DFT results

With MACE-MPA-0 (machine-learned potential), we obtain for the (001) surface of Ta2NiSi2 (C2/m) (8.0 Å film) a surface energy of 2.4 J/m2.
With DFT (PBEsol), we obtain for hexagonal Sc₃Pt₂Ag₃ (P6̄2m, no. 189) a density of states within about 0.2 eV of the Fermi level of 0.684 states/eV per atom, a shear modulus (Hill average) of 43.28 GPa, a Young's modulus (Hill average) of 114.9 GPa, an elastic constant C11 of 183.2 GPa, an elastic constant C12 of 95.11 GPa and an elastic constant C13 of 84.05 GPa.
Calculations on CdHg5S3Se3 (Cm) with PET-OMAD-S (machine-learned potential) yield a volume of 27 Å³/atom.
Calculations on SrPdP (P213) with PET-OMat-S (machine-learned potential) yield an energy of formation of -1.0 eV/atom.
With DFT (r2SCAN), we obtain for oxygen on the fluorine site (OF) in tetragonal Cs₃H₂F (I4/mmm, no. 139) (1 in 5) a net spin moment of the cell of 0.997 μB and a largest spin moment on one atom of 0.711 μB.
Calculations on hafnium on the titanium site (HfTi) (site 1 of 2) in tetragonal TiAl₃ (I4/mmm, no. 139) (25% Hf) with DFT (r2SCAN) yield a density of states within about 0.4 eV of the Fermi level of 0.340 states/eV per atom.
Calculations on Pb substituting for Ga in AgGaO2 (Pna21) (1 in 8) with r²SCAN+rVV10 yield a substitution energy of 3.5 eV.
Calculations on a (010) film of CrRh2 (about 14 Å thick ({10-10} on the underlying hexagonal axes)) with HSEsol yield a work function of 5.0 eV.
With r²SCAN+D3(BJ), we obtain for monoclinic HfTiVS₄Te₂ (Cm, no. 8) a density of 5.312 g/cm³, a mean distance to the nearest neighbour of 2.479 Å, a lattice constant a of 19.41 Å, a lattice constant b of 3.572 Å, a lattice constant c of 5.991 Å and a β of the conventional cell of 95.82 °.
Calculations on magnesium on the cobalt site (MgCo) in C15 TiCo₂ (1 in 16) with r²SCAN+rVV10 yield a substitution energy of 1.5 eV.
Calculations on chlorine on the iodine site (ClI) (site 3 of 6) in monoclinic ReI₃ (P2₁/m, no. 11) (1 in 18) with PET-MAD-S 1.6 (machine-learned potential) (remark: doubtful: it includes the strain energy of another functional's geometry) yield a substitution energy of -0.9 eV.
With r²SCAN-L, we obtain for silver on the tungsten site (AgW) in δ-WN (P6̄m2, no. 187) (1 in 18) a density of states within about 0.4 eV of the Fermi level of 0.404 states/eV per atom.
Calculations on Ga4Al2PBi5 (R3) with DFT (r2SCAN) yield a volume of 30 Å³/atom.
Calculations on a two-dimensional crystal of monoclinic NbW₂Mo₂S₁₀ (Cm, no. 8) (2 layers) with r²SCAN+D3(BJ) yield a density of states within about 0.2 eV of the Fermi level of 0.238 states/eV per atom.
With PET-OMat-S (machine-learned potential), we obtain for a neutral H interstitial in Th3Sb4 (I-43d) (28-atom cell, Sb-rich) a defect formation energy of 0.4 eV.
Calculations on neutral interstitial yttrium (Yᵢ) in monoclinic Y₂CuSe (P2₁/m, no. 11) (32-atom cell, from the pure elements) with optB88-vdW (remark: doubtful: it includes the strain energy of another functional's geometry) yield a defect formation energy of 3.5 eV.